Simulation summary

crystal; space group; case; functional; remark; result
Cu2Si2Yb; -; (100) film, thickness ≈ 8 Å, Pt substituted for the outermost Cu; HSE06; -; electronic DOS in a window of about ±0.2 eV centered on the Fermi energy 0.480 states/eV per atom
monoclinic zirconium dioxide; -; Mo replacing Zr, 1 of 8 replaced; r2SCAN; -; "lattice constant a 5.142 Å; b-axis length 5.204 Å; unit cell dimension c 5.308 Å; ⟨d⟩ from the doped site to its 7 NNs 2.114 Å; change in cell volume per atom -1.209 %"
Al3As4Ga3P2; Pm; -; GFN1-xTB (tight binding); -; "Hill-averaged shear modulus GH 31.62 GPa; Young's modulus (Voigt–Reuss–Hill average) 81.56 GPa; Poisson's ratio (Hill) 0.289; HV (empirical estimate) 4.775 GPa"
C6Hf5Ta; C2/m; -; PBEsol; -; cell volume per atom 12.0 Å3/atom
C2Cr2N3Ti3; R-3m; neutral Cr vacancy, 40 atoms/cell; r²SCAN+rVV10; -; "electronic DOS in a window of about ±0.4 eV centered on the Fermi energy 0.280 states/eV per atom; spin polarisation in the vicinity of the Fermi level 30.58 %; net spin magnetic moment per cell 17.4 μ_B; largest atomic spin magnetic moment 2.395 μ_B"
AgCsMgSe2; C2/m; -; DD-PBE0; -; "calculated largest eigenvalue gap in the neighborhood of the Fermi level 3.512 eV; calculated energy separation between the highest filled and lowest empty states 3.512 eV"
C8MoSi3Ta4; P3m1; neutral C vacancy (site 4 of 8), 48-atom supercell, elemental reference states; PBEsol; -; defect formation enthalpy ΔHf 0.75 eV
MgO8Ta2Zr; P2; neutral Ta vacancy (site 1 of 2), 24 atoms/cell; r2SCAN; -; "mean outward displacement of first-shell atoms from the defect site 0.173 Å; displacement d_max of the most displaced host atom 0.436 Å"
CSi3; Cmcm; neutral O interstitial, 32 atoms/cell; vdW-DF3-opt1; -; electronic DOS in a window of about ±0.4 eV centered on the Fermi energy 0.105 states/eV per atom
ScAlGe; -; (100) film, about 8 Å thick (on the ordered crystal's own axes), with Ga for the outermost Al; PBEsol; -; vacuum work function 3.25 eV
wurtzite-derived magnesium germanium nitride; -; Ir replacing Ge, 1 of 8 replaced; r2SCAN; -; "net spin magnetic moment per cell 0.999 μ_B; largest atomic spin magnetic moment 0.451 μ_B"
Ag7Cu2(0001) surface; R-3; film thickness 13.6 Å; r2SCAN; -; surface formation energy 0.89 J/m²
AuBi2Ni; P-3m1; -; SevenNet-l3i5 (machine-learned potential); -; bulk modulus K 80 GPa
Ge2SiSn; Pmm2; neutral Sn on the Si site (site 3 of 3), 32 atoms/cell; r2SCAN; -; "mean outward displacement of first-shell atoms from the defect site 0.166 Å; displacement d_max of the most displaced host atom 0.187 Å"
CaLaPt4In2; P-6m2; (11-20) surface, 6.9 Å film; HISS; doubtful: it includes the strain energy of another functional's geometry; surface formation energy 1.10 J/m²
Ag2CuAl4; Imm2; -; PBEsol; -; electronic DOS in a window of about ±0.2 eV centered on the Fermi energy 0.338 states/eV per atom